With HISS, we obtain for L12 TiPd3 (space group Pm-3m) (+1.5% biaxial strain in the (111) plane, other dimensions held) a mean Fermi velocity of 3.174 10⁵ m/s, an energy relative to the unstrained cell of 9.441 meV/atom and a mean in-plane stress, positive in tension of 6.585 GPa.